{"compound": "RbKSb2F8", "space_group": "C2, monoclinic", "method": "r²SCAN", "remark": "doubtful: two programs disagree under PBEsol", "unit cell dimension b [angstrom]": 4.674, "cell parameter along the c axis [angstrom]": 7.814}
{"compound": "W3Cu", "space_group": "Immm, orthorhombic", "method": "LDA", "density of states within about 0.2 eV of the Fermi energy [states/eV per atom]": 0.710, "⟨v_F⟩ [10⁵ m/s]": 3.904}
{"compound": "SnCN2", "space_group": "P63/mmc, hexagonal", "method": "HSE06", "remark": "doubtful", "calculated bandgap energy [eV]": 0.4}
{"compound": "BaPdInSn2", "space_group": "I4mm, tetragonal", "method": "SevenNet-l3i5 (machine-learned potential)", "mean atomic volume [Å3/atom]": 28}
{"compound": "Mo3Co", "space_group": "Cmmm", "method": "MACE-MPA-0 (machine-learned potential)", "remark": "without LO-TO splitting", "maximum zone-center phonon frequency (no LO-TO splitting) [cm-1]": 210}
{"compound": "ordered Ge0.125Si0.875", "space_group": "Cm, monoclinic", "system": "under biaxial strain of -2.4% in the (001) plane", "method": "LDA", "mean atomic volume [Å3/atom]": 19}
{"compound": "CsKZrF6", "space_group": "P312, trigonal", "method": "PBEsol", "Hill shear modulus [GPa]": 6.75, "Hill-averaged Young's modulus [GPa]": 17.78, "Hill-averaged Poisson ratio": 0.316, "longitudinal acoustic velocity (polycrystalline average) [km/s]": 2.878, "isotropic aggregate V_S [km/s]": 1.493}
{"compound": "In3BNSb3", "space_group": "R3m, rhombohedral", "method": "r²SCAN", "lowest ω_opt(Γ) (< 0 if imaginary) [cm-1]": 27.74}
{"compound": "AgInRuH6", "space_group": "P312, trigonal", "system": "cell parameters taken from KInRuH6", "method": "r²SCAN", "remark": "doubtful: this method may have relaxed the cell to another structure than the given one; without LO-TO splitting", "maximum zone-center phonon frequency (no LO-TO splitting) [cm-1]": 1745}
{"compound": "ZrIrNiSi2", "space_group": "I-4m2, tetragonal", "method": "HSE06", "density of states within about 0.2 eV of the Fermi energy [states/eV per atom]": 0.411, "Hill shear modulus [GPa]": 105.0, "Hill-averaged Young's modulus [GPa]": 270.1, "elastic modulus C11 [GPa]": 326.6, "elastic modulus C12 [GPa]": 151.0, "elastic modulus C13 [GPa]": 143.2}
{"compound": "Hf3ZrO", "space_group": "Pm-3m", "method": "PBEsol", "Hill-averaged Poisson ratio": 0.270, "longitudinal acoustic velocity (polycrystalline average) [km/s]": 4.573, "isotropic aggregate V_S [km/s]": 2.566, "Debye temperature (elastic) [K]": 325.8}
{"compound": "Pd6In3Hf2Ga", "space_group": "Cmmm, orthorhombic", "method": "r2SCAN+SOC", "mean atomic volume [Å3/atom]": 17}